r2SCAN ΔSCF on r2SCAN+rVV10 geometries predicts that a surface Si atom (bonded to 3 Si, and to N of the adsorbate; 0.3 Å below the adsorbate-free surface's top heavy atom; one of 2 alike) beside intact adsorbed SiH2(NEt2)2 on clean Si(100)-p(2×2) with buckled dimers (areal coverage of 0.42 per square nanometer) (remark: its lab check passed, but had no case like this; partly dissociated, with a bond stretched by over 18%; at best metastable, as a reacted form is lower) has a core-level Si 2p3/2 binding energy (from the vacuum level of the adsorbate-free surface, calibrated to one measured line) of 104.70 eV, a core-level Si 2p3/2 binding-energy shift (relative to the substrate's own line) of 0.45 eV, an initial-state part of the Si 2p3/2 shift (relative to the substrate's own line) of 0.35 eV and a final-state (screening) part of the Si 2p3/2 shift (relative to the substrate's own line) of 0.10 eV.
binary-encounter-Bethe (BEB) theory on G0W0 levels//ωB97X-D3(BJ) predicts that gaseous Zr(CF3)(OMe)3 (name: trimethoxo(trifluoromethyl)zirconium) (remark: not checked against measurements) has a total electron-impact ionization cross section at 12 eV of 0.486 Å², a total electron-impact ionization cross section at 15 eV of 2.13 Å², a total electron-impact ionization cross section at 20 eV of 6.60 Å², a total electron-impact ionization cross section at 30 eV of 14.0 Å², a total electron-impact ionization cross section at 50 eV of 21.1 Å² and a total electron-impact ionization cross section at 70 eV of 23.4 Å².
r2SCAN+rVV10 predicts that the band of the C-C stretch of CH3 bonded to C (mixed with the C-C stretch of C bonded to three C and Ru; the lower in wavenumber of 2 such; one mode per cell) at the reacting site after the step Ru(dmbd)(CO)3 → Ru(dmbd)(CO)2* + CO* (dmbd = 2,3-dimethylbutadiene) on bare (110)-oriented Mo (slab model with a cell area of 1.1 nm²) (remark: the product may have lower forms) has a mean length of the stretching bonds of 1.499 Å, a Cartesian force constant between the bond's two atoms (along the bond) of 20.4 eV/Å² and a share of the named motion in the band of 42 %.
r2SCAN on HSE06 geometries gives the Ag_{Si} defect in beta-SiC (3C polytype, charge 0, spin 3/2, about Td symmetry, nucleus: Si with 4 C at 1.89 Å, 5.34 Å from the atom with the most spin, mean of 12 alike) a net spin on the atom (in its Voronoi cell) of 0.000 electrons.
r²SCAN gives a Ga atom (bonded to 4 O; 2.91 Å from the defect) at interstitial H (charge +1; as a hydroxyl; nearest metals Ga at 2.4 Å, Zn at 2.4 Å, Ga at 2.9 Å, Zn at 3.0 Å and In at 3.3 Å) in amorphous In-Ga-Zn oxide (In:Ga:Zn = 2:1:2) (remark: not checked against measurements; a learned potential made the glass; without the cell's charged background, about 0.2 eV higher per unit of positive charge; with the core hole its sign may differ) an initial-state Ga 1s binding-energy shift (relative to its element's mean in the defect-free film) of 0.14 eV and an initial-state Ga 1s binding-energy shift (relative to the same atom without the defect) of 0.05 eV.
LC-ωPBE-D3(BJ)/SMD//B3LYP-D4 gives the aqueous cleavage of the Si-Si bond of SiHF-Si on an edge of a ten-atom cage cut from silicon and capped with H, as on a (100) face (a cluster model of silicon) by NH2O⁻ (3 further explicit waters, etchant at 1 mol/L, associative path) (remark: this method missed its lab check; no saddle was found, so a constrained structure stands in for it) a Gibbs energy of the first transition state relative to the separated reactants (Si-O forms, 25 °C) of 22.8 kJ/mol.
binary-encounter-Bethe (BEB) theory on G0W0 levels//ωB97X-D3(BJ) predicts that gaseous Ir(hfac) (name: (hexafluoroacetylacetonato)iridium) (remark: not checked against measurements) has a total electron-impact ionization cross section at 50 eV of 22.7 Å², a total electron-impact ionization cross section at 70 eV of 25.2 Å², a total electron-impact ionization cross section at 100 eV of 25.9 Å², a total electron-impact ionization cross section at 200 eV of 22.5 Å², a total electron-impact ionization cross section at 500 eV of 14.2 Å² and a total electron-impact ionization cross section at 1000 eV of 8.92 Å².
HSE06 predicts that the Pd_{i} defect in ordered Hf0.5Zr0.5O2 (space group Cmmm, No. 65) (atoms exchanged with reservoirs of the pure elements) (remark: a lower state may be missing; a hybrid suits this metal reservoir poorly; not checked against measurements) has a formation energy with Fermi level at valence band top (charge 0) of 3.62 eV and a formation energy with Fermi level at valence band top (charge -2) of 13.08 eV.
r²SCAN gives a Zn_{Ga}-Te_{P} pair in Ga1 P1 (lowest-energy configuration for each charge state) (remark: not checked against measurements) a relaxation volume (charge 0) of 14.1 Å³, a slope of the formation energy with tensile biaxial strain in the (001) plane (charge 0) of -89 meV/%, a slope of the formation energy with tensile strain under uniaxial stress along [110] (charge 0, minimum over orientations) of -46 meV/% and a slope of the formation energy with tensile strain under uniaxial stress along [110] (charge 0, maximum over orientations) of -41 meV/%.
r2SCAN on r2SCAN+rVV10 geometries gives a C atom (bonded to N and 3 C; one of 2 alike) of intact adsorbed W(NtBu)2(NMe2)2 on hydroxylated monoclinic HfO2(-111), with 2.3 terminal OH and 2.3 bridging OH per nm² (coverage 0.57 per nm²) (remark: at best metastable, as a reacted form is lower) a Bader charge of C (ground state) of 0.47 e, a Bader charge of C (with the core hole, counting its charge) of -0.66 e and an adsorbate's gain of Bader electrons with the core hole (which overstates the charge transfer) of 0.14.
HISS gives the H-decorated V_O near the interface between the (100) face of orthorhombic Hf0.5Zr0.5O2 and amorphous SiO2 (depth into orthorhombic Hf0.5Zr0.5O2 from interface 2: 1.8 Å) (remark: one site in one model; the passivant doesn't stay bonded at the defect; its depth differs with its charge; not checked against measurements) a binding energy (positive if bound) relative to a free H atom (charge +2 before and after) of 2.46 eV, a binding energy (positive if bound) relative to a free H atom (Fermi level at the VBM of orthorhombic Hf0.5Zr0.5O2) of 6.65 eV and a binding energy (positive if bound) relative to a free H atom (Fermi level at mid-gap of orthorhombic Hf0.5Zr0.5O2) of 3.43 eV.
r2SCAN on HSE06 geometries predicts that a v_{N}-Ca_{Al} pair in Al1 N1 (spin-1/2 center with charge -1 and roughly C1 symmetry) has a net spin on all the Al atoms of 0.60 electrons, a net spin on all the Ca atoms of 0.14 electrons and a net spin on all the N atoms of 0.26 electrons.
r2SCAN+rVV10 predicts that a shorted capacitor of polar (Pca21) Hf0.5Zr0.5O2 (001) between Zr-ended ZrN(111) electrodes (8 cation planes thick, ordered alloy, rock-salt ZrN strained to fit the film, abrupt single-domain model, polarization counted from cubic fluorite) (remark: this method missed its lab check; the electrode is strained by up to 6.7%; a band edge is near the Fermi level in r2SCAN+rVV10, so carriers may spill into the film; electrons in the film probably pin an interface's barrier; includes any change in the interface's bonding) has a change in the electron barrier on polarization switching (pointing away from the electrode minus toward it) of 0.69 eV.
r2SCAN+rVV10 predicts that a vanadium dopant on a Hf site in 1T-HfS2 (space group P-3m1, No. 164) has a unpaired electrons (charge +1) of 0.0, a unpaired electrons (charge 0) of 1, a unpaired electrons (charge -1) of 2, a local moment on the V atom (charge 0, in its PAW sphere) of 1.09 μB and a local moment on the V atom (charge -1, in its PAW sphere) of 1.78 μB.
r2SCAN ΔSCF on r2SCAN+rVV10 geometries predicts that a surface Ga atom (bonded to 4 O, and to Cl of the adsorbate; 0.3 Å below the adsorbate-free surface's top heavy atom) beside intact adsorbed MoO2Cl2 on beta-Ga2O3 (010) (clean surface) (areal coverage of 0.73 per square nanometer) (remark: its lab check passed, but had no case like this; the surface is metastable, as it has a lower form; at best metastable, as a reacted form is lower) has a core-level Ga 2p3/2 binding-energy shift (relative to the substrate's own line) of -0.02 eV, an initial-state part of the Ga 2p3/2 shift (relative to the substrate's own line) of 0.06 eV and a final-state (screening) part of the Ga 2p3/2 shift (relative to the substrate's own line) of -0.08 eV.
r²SCAN gives an O_{i}-Y_{La} pair in hexagonal La2O3 (space group P-3m1, No. 164) (charge +2, on the O site with 4 La at 2.37 to 2.45 Å, atom: Y with 6 O at 2.20 to 2.33 Å, part of the defect) a Bader charge of Y (ground state) of 2.18 e.
optB88-vdW//rev-vdW-DF2 predicts that the reaction Si3H8* → SiH3SiH2* + SiH3* on Si-terminated PtSi(011) (axes b < a < c) precovered with 6.3 Cl per nm² (periodic surface cell of 1.58 square nanometres) (remark: the same calculation in rev-vdW-DF2 missed its lab check on clean surfaces' barriers; the clean surface was searched harder than the layer) has an energy of the transition state less that on the clean surface, both relative to the gas of 1.33 eV.
DD-r2SCAN + one-dimensional multiphonon theory with HSE06 coupling gives the N_{i} defect in monoclinic ZrO2 (space group P21/c, No. 14) (total magnetization (μB): 0 for q = -1, 1 for q = -2) (remark: a lower electronic state was found; one charge is never the lowest (negative U); one vibration describes it poorly; the carrier changes its orbital on the way; the host also self-traps holes; other routes probably dominate; such values missed their lab check badly, and real capture can be far faster) a direct multiphonon capture cross-section at 300 K (hole capture at charge -2) of 6.7e-23 cm².
r2SCAN on HSE06 geometries gives Mg on Si's site next to interstitial Cu in alpha-quartz SiO2 (space group P3221) (charge +2, spin 3/2, about C1 symmetry, nucleus: O with 1 Si at 1.68 Å and 1 Mg at 1.95 Å, with the most spin) (remark: in a test radical the isotropic part was over 25% off the all-electron value) an isotropic ¹⁷O hyperfine coupling a of -29.3 MHz and an axial ¹⁷O hyperfine coupling b (A∥ = a + 2b) of -39.4 MHz.
rev-vdW-DF2 gives the band of the rock of CH3 bonded to Al (mixed with the Al-C stretch of CH3 bonded to Al; the 3rd highest in wavenumber of 4 such; one mode per cell) at the reacting site before the step AlMe2* → AlMe* + Me* (earlier: AlMe3 monomer dissociates at its bond to Me) on clean amorphous InGaZnO4 surface (slab model with a cell area of 1.2 nm²) (remark: such values missed their lab check in r2SCAN+rVV10; one small patch, and a learned potential made the glass) a harmonic wavenumber of 602 cm-1.
GGA-PBEsol predicts that an isolated Ag adatom on strained Rh(111) (in-plane ε_xx = ε_yy = −1.5%) has a distance to the nearest Rh atom (at its lowest site) of 2.68 Å, a height above the clean surface's outermost atom (at its lowest site) of 2.19 Å, a Bader charge (at its lowest site) of 0.13 e, a magnitude of its Hirshfeld spin moment (at its lowest site) of 0.00 μB and an energy in the hcp hollow less that in the fcc hollow of 0.026 eV.
LAK on r2SCAN geometries predicts that an O atom (bonded to 3 Ga; 2.50 Å from the defect) at interstitial H (charge +1; as a hydroxyl; nearest metals Ga at 2.4 Å, Ga at 2.4 Å, Ga at 2.4 Å, Ga at 2.5 Å and Ga at 2.9 Å) in amorphous ternary oxide containing gallium and zinc in a mole ratio of 5 to 1 (remark: such values missed their lab check; a learned potential made the glass) has a quadrupole coupling C_Q of ¹⁷O of 5.90 MHz.
HSE06 on r2SCAN geometries predicts that an H atom (of a hydroxyl; nearest O at 0.977 and 1.99 Å; its O has Zn at 1.94 Å (which has 4 O), Zn at 2.14 Å (5 O), In at 2.45 Å (4 O)) at interstitial H (charge -1; as a hydroxyl; nearest metals Zn at 2.4 Å, Zn at 2.9 Å, In at 2.9 Å, Zn at 2.9 Å and In at 3.0 Å) in amorphous ternary oxide containing indium and zinc in a mole ratio of 1 to 3 (remark: such values missed their lab check, which had only other elements; a learned potential made the glass; it may ionize in a larger cell; metals trap two of the electrons, and in HSE06 such forms are almost never as stable as charge +1; includes a lasting rearrangement of the glass) has a quadrupole coupling C_Q of ²H of 0.266 MHz and a field-gradient asymmetry η of 0.03.
r²SCAN gives In on Ga's site next to Sn on Ga's site in wurtzite GaN (space group P63mc) (charge +1) (remark: such values missed their lab check) an initial-state N 1s binding-energy shift from the perfect crystal (one atom 1.3 Å from the defect's centre) of 0.67 eV, an initial-state N 1s binding-energy shift from the perfect crystal (one atom 2.2 Å from the defect's centre) of 0.88 eV, an initial-state N 1s binding-energy shift from the perfect crystal (mean over 2 atoms 2.6 Å from the defect's centre) of 0.25 eV, an initial-state N 1s binding-energy shift from the perfect crystal (mean over 2 atoms 3.2 Å from the defect's centre) of 0.78 eV, an initial-state N 1s binding-energy shift from the perfect crystal (one atom 3.6 Å from the defect's centre) of 0.21 eV and an initial-state N 1s binding-energy shift from the perfect crystal (one atom 4.6 Å from the defect's centre) of 0.52 eV.
r2SCAN+rVV10 gives polar orthorhombic (Pca21) Hf0.5Zr0.5O2 with Ho on 18.8% of the cation sites and compensating vacancies on 4.69% of the O sites (no applied stress, random alloy modelled by one Hf13Zr13Ho6O61 SQS, single-domain, axis convention: 1 the longest axis, 3 parallel to P on the fluorite-referenced branch) (remark: not checked against measurements; the polar phase is strongly distorted; a more distorted form of the stress-free polar phase is lower) a piezoelectric constant d31 of 4.6 pm/V, a piezoelectric constant d32 of -2.1 pm/V, a piezoelectric constant d15 of 4.9 pm/V and a piezoelectric constant d24 of 10.3 pm/V.
r2SCAN-D4//ωB97X-D3(BJ) (ωB97X-V for some structures) predicts that the product complex for the gas-phase protonolysis reaction WH3F3 + H2 → WH4F2 + HF (multiplicity = 1) (remark: not checked against measurements) has an enthalpy at 298 K relative to the separated reactants of 109.9 kJ/mol.
rev-vdW-DF2 gives an ordered monolayer of the phosphonic acid C10H6F17O3P (R-PO(OH)2 → RPO3H* + ½ H2, R = 1H,1H,2H,2H-perfluorodecyl) on Ru(0001) (clean surface) (2.65 molecules/nm², 1 per cell) a number of gauche bonds in the tails of 0 per cell, a mean number of bonds to the surface of 3 per molecule and a mean bond length from the molecule's O to the surface's Ru of 2.23 Å.
rev-vdW-DF2 gives the reaction Cu(P(CH3)3)(Cp)* → Cu(cyclo[CCHCHCHCH])(P(CH3)3)* + H* on Cu(111) a C-H distance in the transition state (breaking bond) of 1.77 Å, a magnitude of the transition state's imaginary frequency (rigid slab) of 1024 cm-1, a net Bader charge on the adsorbate in the transition state of -0.18 e and a zero-point correction to the forward barrier of -0.16 eV.
LAK with a full core hole on r2SCAN geometries predicts that a random O atom in non-crystalline In–Ga–Zn oxide with [In]:[Ga]:[Zn] = 3:1:2 (pristine) (remark: such values missed their lab check; a learned potential made the glass) has a centroid of the O K-edge absorption (over 528 to 548 eV, with 1 eV broadening, calibrated to ZnO's measured peak, mean over 56 sites) of 538.41 eV, a centroid of the O K-edge absorption (over 528 to 548 eV, with 1 eV broadening, calibrated to ZnO's measured peak, lowest of 56 sites) of 538.06 eV, a centroid of the O K-edge absorption (over 528 to 548 eV, with 1 eV broadening, calibrated to ZnO's measured peak, highest of 56 sites) of 539.01 eV, a scatter (1σ) of the centroid of the O K-edge absorption (over 56 sites) of 0.22 eV, a centroid of the O K-edge absorption (over 528 to 548 eV, with 1 eV broadening, calibrated to ZnO's measured peak, mean over the 3 sites where it's bonded to 2 In and 1 Ga) of 538.32 eV and a centroid of the O K-edge absorption (over 528 to 548 eV, with 1 eV broadening, calibrated to ZnO's measured peak, mean over the 4 sites where it's bonded to 2 In, 1 Ga and 1 Zn) of 538.48 eV.
LAK on r2SCAN geometries gives an O atom (bonded to 1 In and 2 Ga; 3.26 Å from the defect) at interstitial H (charge -1; as a hydroxyl; nearest metals Ga at 2.5 Å, Ga at 2.6 Å, In at 2.8 Å, Ga at 2.8 Å and Ga at 3.6 Å) in amorphous In-Ga-Zn oxide (In:Ga:Zn = 1:4:1) (remark: such values missed their lab check; a learned potential made the glass; metals trap two of the electrons, and in HSE06 such forms are almost never as stable as charge +1) a quadrupole coupling C_Q of ¹⁷O of 4.93 MHz.
binary-encounter-Bethe (BEB) theory on G0W0 levels//ωB97X-D3(BJ) gives gaseous InMe(hfac) (name: (hexafluoroacetylacetonato)(methyl)indium) (remark: not checked against measurements) an electron energy at the peak of the ionization cross section of 98 eV.
DD-RSH-CAM + a hydrogenic model with r2SCAN's band mass predicts that the Te_{As} defect in ordered AlSb0.125As0.875 (space group F-43m, No. 216) (site 24g of an ordered alloy, 4 Al neighbours, ⟨d⟩ = 2.47 Å) (remark: this method missed its lab check) has a transition level above valence band (+1/0) of 1.75 eV and a transition level below conduction band (+1/0) of 0.03 eV.